With GGA-PBEsol, we obtain for HfZrN2 (P3m1) a density of states N(E) averaged over approximately EF ± 0.4 eV of 0.250 states/eV per atom.
Calculations on HfGa2-type TiAl2 with SCAN yield a density of states N(E) averaged over approximately EF ± 0.4 eV of 0.430 states/eV per atom.
With GGA-PBEsol, we obtain for a neutral iron vacancy (VFe) in FeCo6Pt (No. 123) (simulation box of 32 atoms) a density of states N(E) averaged over approximately EF ± 0.4 eV of 1.235 states/eV per atom, a spin polarization near the Fermi level of -56.06 %, a total spin magnetic moment of the cell of 48.63 μB and a maximum local spin moment of 2.489 μB.
Calculations on a neutral nitrogen vacancy (VN) (site 3 of 5) in Ga4Al2N5P (No. 156) (simulation box of 36 atoms) with DFT-LDA yield a density of states N(E) averaged over approximately EF ± 0.4 eV of 0.121 states/eV per atom.
Calculations on silver on the gold site (AgAu) (next to 1 Au, 4 Cu and 5 In) in Au3CuIn2 (No. 99) (1/12 substitution) with GGA-PBEsol yield a density of states N(E) averaged over approximately EF ± 0.4 eV of 0.308 states/eV per atom.
Calculations on a neutral germanium vacancy (VGe) (site 2 of 2) in GeSi2C2Sn (No. 156) (simulation box of 48 atoms) with r²SCAN+rVV10 yield a density of states N(E) averaged over approximately EF ± 0.4 eV of 0.077 states/eV per atom.
With r²SCAN+D3(BJ), we obtain for NbWS2Se2 (No. 156) a density of states N(E) averaged over approximately EF ± 0.4 eV of 0.368 states/eV per atom.
Calculations on SrCaNbTiO6 (No. 47) with r²SCAN+rVV10 yield a density of states N(E) averaged over approximately EF ± 0.4 eV of 0.205 states/eV per atom.